First-principles data

| crystal | symmetry | theory | remark | net magnetic moment μ [μB/atom] |
|---|---|---|---|---|
| hexagonal SrGaSi | No. 187 | r2SCAN | - | 0.00 |
| tetragonal ScTe4 | No. 124 | r²SCAN+rVV10 | - | 0.00 |
| orthorhombic CaZnBeN2 | No. 69 | r2SCAN | - | 0.00 |
| rhombohedral Cs3Na3Bi2 | No. 166 | r²SCAN+rVV10 | - | 0.00 |
| cubic Ba2AgSb | No. 225 | r²SCAN+rVV10 | - | 0.00 |
| hexagonal calcium hydride chloride | No. 187 | r2SCAN | - | 0.00 |
| monoclinic disilver oxalate | No. 14 | r²SCAN+rVV10 | - | 0.00 |
| trigonal Li2SmCuAs2 | No. 156 | r2SCAN | 4f moments left out | 0.00 |
| TlInCl2 | R-3m | r²SCAN+rVV10 | - | 0.00 |
| SrAc2Te3 | Immm | r²SCAN+rVV10 | - | 0.00 |
| CdSnSeBr2 | Cmcm | r2SCAN | - | 0.00 |
| monoclinic scandium orthoborate | No. 15 | r2SCAN | - | 0.00 |
| monoclinic LiC2H | No. 11 | r²SCAN+rVV10 | - | 0.00 |
| trigonal BaCa2GeF2 | No. 164 | r2SCAN | - | 0.00 |
| tetragonal Ba2Bi | No. 139 | r2SCAN | - | 0.00 |
| La4NTe4 | P-43m | r²SCAN+rVV10 | - | 0.00 |
| monoclinic Sr(IO3)2·H2O | No. 15 | r2SCAN | - | 0.00 |
| orthorhombic BiMgO3F | No. 38 | r2SCAN | - | 0.00 |
| orthorhombic Ta2MoB4 | No. 71 | r2SCAN | - | 0.00 |
| Bi2GeTe4 | R-3m | optB86b-vdW | - | 0.00 |
| orthorhombic antimony sulfochloride | No. 33 | r²SCAN+D4 | - | 0.00 |
| hexagonal Cs3AgO | No. 194 | HSE06 | - | 0.00 |
| monoclinic CaY3Si4C2 | No. 10 | r2SCAN | - | 0.00 |
| orthorhombic CsNaPdP2 | No. 63 | r²SCAN+rVV10 | - | 0.00 |